Simulation summary

amorphous In2O3, reaction In-O + HCl → In-Cl + H-O of one molecule with one In-O bond, at one 2.02 Å bond picked for a low product, with the attacked In bonded to 5 O, and the leaving O to 3 In at angles of 91° and 119° to the bond
functional: r2SCAN+rVV10
remark: a learned potential made the glass; other bonds change too; the molecule falls apart with no barrier; the attacked bond doesn't fully break
ZPE-corrected minus uncorrected reaction energy (both measured from the free gas and the empty glass): 0.17 eV

β-Si3N4(0001) surface with 6.0 NH2 groups and 6.0 NH groups per nm², etch step (*N)2(*NH)SnF + HCl(g) → (*N)2SnClF···*NH2 (HCl adding across the Sn-N back bond (to *NH); Sn in place of the reacting Si atom), supercell cross-section 1.50 nm²
functional: r2SCAN+rVV10
change in zero-point energy from the separated reactants to the product: 0.18 eV

H-terminated Si(100)-(2×1) (one H per dimer atom), etch step F2(g) → F (on the site's neighbour Si) + F (on the site's neighbour Si), with the surface's Si-Si and As-Si parted (the first reaction of F2 near the Si-Si back bond of (*Si)2(*SiH)SiH; doped with As; As in place of a subsurface Si, two bonds from the site), supercell cross-section 1.18 nm²
functional: r2SCAN+rVV10
remark: a state is metallic, and so sensitive to the k-mesh; for very heavy doping, and the dopant's effect is uncertain by about 0.1 eV
change in zero-point energy from the separated reactants to the product: 0.04 eV

α-cristobalite SiO2(101) with 4.9 single silanols per nm², reaction O-SiH2(NHtBu)* + OH → O-SiH(NHtBu)* + H2O (hydrogen abstraction by a radical; following O-H* + SiH2(NHtBu)2 → O-SiH2(NHtBu)* + tBuNH2; the grafted Si is bonded to one O of the surface), 1.63 nm² cell
functional: r2SCAN+rVV10
zero-point contribution to the reaction energy, with reactants and products each at infinite separation: 0.09 eV

H-terminated Ge(100)-(2×1) (one H per dimer atom), etch step F2(g) → F (on a further Ge) + F (on the site's neighbour H), with the surface's Ge-H (the named bond) parted, which frees HF (the first reaction of F2 near the Ge-H end group's bond of (*Ge)2(*GeH)GeH), supercell cross-section 1.28 nm²
functional: r2SCAN+rVV10
change in zero-point energy from the separated reactants to the product: 0.07 eV

hydroxylated alpha-Al2O3 (0001) surface with 15.3 bridging OH groups per square nanometre, reaction O-AlEt2* + O3 → O-AlEt(OOOEt)* (oxidant's insertion; following O-H* + AlEt3 → O-AlEt2* + C2H6; the grafted Al is bonded to one O and one OH of the surface), periodic surface cell, 1.37 nm²
functional: r2SCAN+rVV10
zero-point vibrational energy (ZPVE) correction to the reaction energy of the product relative to the separated reactants: 0.16 eV

GaN(0001) with 3 Cl per 4 outermost Ga atoms, etch step *GaCl + *N + HF(g) + HF(g) → *GaCl-F + *N-H + HF(g), where F is shared with Ga and Ga (HF splitting its H-F bond over GaCl and N, with a second HF as the proton's relay), initial N site coordination: 4 Ga at 1.93/1.94/1.95/1.98 Å, A_cell = 1.05 nm²
functional: r2SCAN+rVV10
remark: other bonds change too; the polar slab has an unscreened field; the product isn't quite the equation's
zero-point contribution to the reaction energy with reactants and products both at infinite separation: 0.12 eV

MgF2(110), ligand transfer F* + Ga(CH3)3 → CH3* + GaF(CH3)2, which hands CH3 to a top Mg atom (originally bonded to 5 F), 1.58 nm² cell
functional: r2SCAN+rVV10
remark: the ligand ends on another atom
zero-point contribution to the reaction energy with reactants and products both at infinite separation: -0.03 eV

H-covered 3C-SiC(001)-2×1, reaction H(g) + H* → H2(g) (abstraction by a radical) at a surface Si atom, 1.52 nm² cell
functional: r2SCAN+rVV10
ΔE_ZPE of the overall reaction, from separated reactants to separated products: 0.04 eV

clean ZrN(100), etch step XeF2(g) → 2 F (each on 1 Zr) + Xe (near the surface, with no covalent bond to it) (XeF2 breaking its Xe-F bond), 1.36 nm^2 surface supercell
functional: r2SCAN+rVV10
remark: its electronic state is in doubt
zero-point vibrational energy correction to the reaction energy, separated reactants to product: 0.01 eV

NH2/H-terminated AlN(10-10) (one NH2 per surface Al, one H per surface N), reaction N-AlMeCl* + N → N-AlCl(CH2)* + NH (hydrogen abstraction by a radical; following N-H* + AlMe2Cl → N-AlMeCl* + CH4; the grafted Al is bonded to one N and one NH2 of the surface), slab area 0.93 nm² per cell
functional: r2SCAN+rVV10
zero-point contribution to the reaction energy, with reactants and products each at infinite separation: -0.17 eV

hydroxylated monoclinic HfO2(-111) with 2.3 terminal and 2.3 bridging OH/nm², reaction O-H* + NiCp2 → O-Ni(C5H5)* + CpH (first ligand exchange), periodic surface cell, 1.31 nm²
functional: r2SCAN+rVV10
remark: a structure isn't fully relaxed
ΔE_ZPE of the overall reaction, from separated reactants to separated products: -0.02 eV

otherwise H-terminated InN(0001)-(2×2) with N adatoms, reaction C2H5* + H* → C2H6(g) (recombinative desorption) at an adatom and the nearest rest atom (N-C2H5 and In-H), periodic surface cell, 1.30 nm²
functional: r2SCAN+rVV10
remark: a structure isn't fully relaxed
ZPE correction to the reaction energy, with separated products as the final state: 0.05 eV

otherwise clean AlAs(110), reaction C(CH3)3* → H* + CH2C(CH3)2(g) (β-hydride elimination; the group's β H atom goes to the Al atom that bore the alkyl) at two bonded surface atoms (Al-C(CH3)3 and bare As), 1.36 nm² cell
functional: r2SCAN+rVV10
ZPE correction to the reaction energy, with separated products as the final state: -0.17 eV

GaF3(01-12) at its fivefold site, ligand transfer F* + Ga(CH3)3 → CH3* + GaF(CH3)2, which hands CH3 to a top Ga atom (originally bonded to 5 F), 2.01 nm² cell
functional: r2SCAN+rVV10
zero-point contribution to the reaction energy with reactants and products both at infinite separation: 0.01 eV

clean InAs(110), etch step *InCl2 + Cl2(g) → *InCl2-Cl + Cl (on 1 As) (Cl2 splitting its Cl-Cl bond; once the site has reacted with 2 Cl2), 1.57 nm^2 surface supercell
functional: r2SCAN+rVV10
remark: other bonds change too; the product isn't quite the equation's
zero-point vibrational energy correction to the reaction energy, separated reactants to product: 0.03 eV